Computed values

Crystal	Space group	Case	Functional	Remark	Result
Cd1 In1 Sb1 Te1	R3m	Pr atom occupying a Cd lattice site	r2SCAN+rVV10 with HSE06 band edges	4f levels left out	transition level above valence band (+1/0) 0.81 eV; transition level below conduction band (+1/0) 0.00 eV
O1 Ti3	P-31c	dilute Si dopant	r2SCAN meta-GGA	it replaces Ti; with a chemical potential of -0.14 eV for the replaced atom	heat of solution from its element 0.46 eV
BaSi	Cmcm	(110) surface, ending in Ba over Si	r2SCAN meta-GGA	-	tensile surface stress averaged over directions 1.1 N/m
La1 O9 Sb3	Cmcm	La self-interstitial, optimal growth conditions for forming the defect	r2SCAN with HSE06 band edges	further charges may be stable	formation energy with Fermi level at valence band top (charge +3) -5.07 eV
Ba1 F7 Ta1	Pa-3	Y atom occupying a Ba lattice site, Wyckoff 4b, (x, y, z) = (0.5, 0.5, 0.5)	r2SCAN with HSE06 band edges	further charges may be stable	zero phonon line (hole capture at charge 0) 6.26 eV; relaxation energy (hole capture at charge 0) 1.25 eV; mean phonon energy (hole capture at charge 0) 63 meV; lower bound on the Huang Rhys factor (hole capture at charge 0) 19.9; classical barrier to nonradiative capture (hole capture at charge 0) 5.00 eV; emission peak if radiative (hole capture at charge 0) 5.01 eV
zinc-blende GaN	F-43m	Fe on Ga's site	r2SCAN with HSE06 band edges	-	unpaired electrons (charge +2) 3; unpaired electrons (charge +1) 4; unpaired electrons (charge 0) 5
Ag1 Ba1 La1 S3	Cmcm	(0 0 1) slab, terminated by half a plane of BaAgS over S, from the bulk band edges	r2SCAN+rVV10	-	electron affinity 2.84 eV
Ca1 O4 Y2	Fd-3m	(1 0 0) slab, terminated by half a plane of Ca over 2 O, from the bulk band edges	HSE06 hybrid DFT	-	electron affinity 0.18 eV
ErBi2O4Cl	P4/mmm	(102) surface, ending in O over O and Bi, from the bulk band edges	r2SCAN meta-GGA	4f levels left out	ionization energy 6.03 eV
CaSe2O5 (calcium pyroselenite)	Pbca	S atom occupying an O lattice site, Wyck. 8c, x/a = 0.24, y/b = 0.13, z/c = 0.77	DD-RSH-CAM	-	transition level above valence band (+2/0) 1.74 eV; transition level below conduction band (+2/0) 4.84 eV
Si2N2O (disilicon dinitride oxide)	Cmc21	interstitial H paired with a B atom occupying a Si lattice site	r2SCAN meta-GGA	B_Si–H_i(-2) is lower with its parts further apart	binding energy (positive if they attract) (B_Si(-1) + H_i(-1) → B_Si–H_i(-2)) -0.66 eV
Tl2MnF5·H2O	Cmcm	(0 1 0) slab, terminated by O over 2 H, 2 F, 2 Tl and Mn2F6, from the bulk band edges	r2SCAN+U+rVV10	-	ionization energy 7.04 eV
Ba2As2S5	Pca21	(210) surface, ending in Ba (out of Ba4S2) over S, S (out of AsS3), half a plane of S, AsS2 (out of AsS3), AsS2, Ba3S2 (out of Ba4S2) and As	r2SCAN+rVV10	-	surface energy 0.47 J/m2
As6 Ca8 Sr1	R-3	O atom occupying an As lattice site	r2SCAN+rVV10 with HSE06 band edges	-	zero phonon line (hole capture at charge 0) 1.44 eV; relaxation energy (hole capture at charge 0) 0.60 eV; mean phonon energy (hole capture at charge 0) 28 meV; lower bound on the Huang Rhys factor (hole capture at charge 0) 21.4; classical barrier to nonradiative capture (hole capture at charge 0) 0.29 eV; emission peak if radiative (hole capture at charge 0) 0.84 eV
HfZrO4	Pc	vacancy of O next to a vacancy of Zr, an ordered alloy	PBE0	the host may rearrange around v_O–v_Zr(+1); the host may rearrange around v_Zr(-1); v_Zr can rearrange into a lower defect	binding energy (positive if they attract) (v_O(+2) + v_Zr(-1) → v_O–v_Zr(+1)) 1.68 eV
orthorhombic CaGe2O5	-	Ca-on-Ge antisite, Wyckoff site 4h, x = 0.11, y = 0.65, z = 0.5, growth conditions giving the lowest defect formation energy	r2SCAN with HSE06 band edges	further charges may be stable	formation energy with Fermi level at valence band top (charge 0) 5.85 eV; formation energy with Fermi level at valence band top (charge -1) 6.83 eV; formation energy with Fermi level at valence band top (charge -2) 9.34 eV
Au3 P7 Sn1	P21/m	(0 1 0) slab, terminated by half a plane of AuSnP over Au, from the bulk band edges	r2SCAN meta-GGA	-	electron affinity 4.44 eV
Ag2In2SiS6	Cc	(010) surface, ending in S (out of SiS4) over SiS3 (out of SiS4) and Ag	r2SCAN meta-GGA	-	surface energy 0.40 J/m2
CaLaCuAl7	P4mm	(112) surface, ending in CuAl over CaLaAl4	r2SCAN meta-GGA	-	work function 3.95 eV
Ta3 Te2	I4/mmm	-	r2SCAN+rVV10	-	formation energy -0.29 eV/atom
As1 P1 Si1 Zn1	Cc	Al atom occupying a Zn lattice site	r2SCAN with HSE06 band edges	-	transition level above valence band (+1/0) 1.77 eV; transition level below conduction band (+1/0) 0.04 eV
Ga1 Ge1 H1 Sr1	P3m1	(01-11) slab, terminated by Ga over Sr, from the bulk band edges	r2SCAN meta-GGA	-	electron affinity 3.11 eV
Ba2 O6 Re1 Sm1	Fm-3m	-	r2SCAN meta-GGA	-	formation energy -2.87 eV/atom
Ba3 O9 Sc2 Ta1	P-3m1	(01-11) slab, terminated by Ba3O3 over Sc2TaO6 and, on the other side, terminated by Sc2TaO6 over Ba3O3	r2SCAN meta-GGA	-	mean surface energy 1.08 J/m²; mean tensile surface stress averaged over directions 2.0 N/m
CaCoN3	C2/m	(11-1) surface, ending in N over N and CaCoN	r2SCAN meta-GGA	-	calculated gap at face 0.48 eV
LaY(AsO4)2	I-4	(001) surface, ending in 2 O over YAs and, on the other side, ending in 2 O over LaAs	r2SCAN meta-GGA	-	mean surface energy 0.81 J/m²; filled surface states above valence top 0.33 eV; mean tensile surface stress averaged over directions 2.0 N/m
Al1 Na3 S3	P21/c	(1 0 0) slab, terminated by S over Na, from the bulk band edges	r2SCAN meta-GGA	-	ionization energy 5.43 eV
ordered Ba0.5Sr0.5CuSF	P4mm	(1 0 0) slab, terminated by SrCuSF over BaCuSF, from the bulk band edges	HSE06 hybrid DFT	-	electron affinity 1.36 eV
ordered Ag2Te0.5Se2.5	I4/m	(1 1 0) slab, terminated by AgSe over Se	r2SCAN meta-GGA	-	tensile surface stress averaged over directions 0.4 N/m
Ca1 Hf1 In2 O6	R3	(01-12) slab, terminated by O over O and 2 In, from the bulk band edges	HSE06 hybrid DFT	-	ionization energy 7.18 eV
Bi1 In2 Sb1	I-42d	(1 0 1) slab, terminated by In over Bi	r2SCAN+rVV10	-	work function 4.55 eV
Al1 Nb1 Ru2	Fm-3m	(1 1 1) slab, terminated by half a plane of Ru over Al and, on the other side, terminated by half a plane of Ru over Nb	r2SCAN meta-GGA	-	mean surface energy 3.33 J/m²; mean tensile surface stress averaged over directions 2.8 N/m